At the harmonic transition-state theory on rev-vdW-DF2 level, the reaction Ru(hfac)2* + O* → Ru(hfac)* + CF3C(O)2CHC(CF3)O* on Ru(0001) (hfac: hexafluoroacetylacetonate) (remark: this method missed its lab check on barriers; close to its periodic image, so may depend on the cell's size; only an estimate, as no saddle converged) shows a log10 of the forward rate constant in site⁻¹ s⁻¹ at 200 °C and unit coverages of -20.5, a log10 of the forward rate constant in site⁻¹ s⁻¹ at 300 °C and unit coverages of -14.4, a log10 of the forward rate constant in site⁻¹ s⁻¹ at 400 °C and unit coverages of -10.1 and a log10 of the reverse rate constant in s⁻¹ at 300 °C, per site at unit coverages of -0.9.
According to r²SCAN + SOC, tetragonal LaRhIn$_{5}$ [#123] (r2SCAN-optimized geometry) has an average Fermi velocity of 8.31 ×10⁵ m/s.
According to HSE06 on r²SCAN geometries, an In atom (bonded to 5 O at 2.08 to 2.28 Å) (the lower in coupling of 2 such) in amorphous In-Zn oxide (In:Zn = 5:1) (defect-free, quenched sample 1) (remark: such values missed their lab check, which had only other elements; a learned potential made the glass) has a ¹¹⁵In C_Q of -281 MHz.
At the DFT-r2SCAN level, Gd-doped layered hexagonal AlN (8.33% of cation sites, layers held flat) (film constrained in plane to the (0001) net of the wurtzite phase, equibiaxial strain -1%, alloy modeled by one Al$_{44}$Gd$_{4}$N$_{48}$ SQS) (remark: not checked against measurements) shows a lattice parameter a of 3.141 Å and a lattice constant c of 4.666 Å.
At the r²SCAN molecular dynamics level, a primary knock-on germanium atom in cubic Ge [#227] (144-atom simulation box at 0 K, 4 bonded Ge neighbours, knock-on along [-1 0.19 0] at 47° to the direction towards one of them, Ge atom 4.5 Å forward along the recoil axis and 1.5 Å off it) (remark: not checked against measurements; from the kinematics of one head-on collision with a free atom) shows an E$_{min}$ of Xe ions to transfer E$_{d}$ (any surviving defect) of 21.5 eV and a minimum incident electron energy to transfer the threshold displacement energy (any surviving defect) of 452 keV.
At the B2GP-PLYP-D3(BJ)//ωB97X-D3(BJ) level, the gas-phase dissociative electron attachment e⁻ + AlMe3(NCMe) → AlMe2(NCMe) + CH3⁻ (NCMe: acetonitrile) (remark: not checked against measurements) shows a thermodynamic threshold (T = 0 K) of 3.18 eV.
At the rev-vdW-DF2//r²SCAN+rVV10 level, the reaction Mo(CO)6 → Mo(CO)5* + CO at a full inhibitor layer of butanoic acid (bound by nPrCOOH + OH* → C4H7O2* + H2O; 4.5 per nm²) on amorphous Al2O3 with 7.2 OH per nm² (1.11 nm² cell) (remark: not checked against measurements; a surface atom is drawn up, over an unknown barrier; from a constrained structure, not a true saddle; one patch of a glass that a learned potential made; the slab has a lower form) shows an apparent activation energy relative to the separated reactants of 4.77 eV and an E$_{a}$ from the adsorbed state of 5.18 eV.
At the ωB97M-V//r²SCAN+rVV10 level, SiMe3(NMe2) adsorbed on hydroxylated monoclinic HfO2(001), with 7.6 bridging OH per nm² (coverage 0.95 per nm², intact) (remark: not checked against measurements) shows an electronic adsorption energy ΔE$_{ads}$, exothermic negative of -0.97 eV.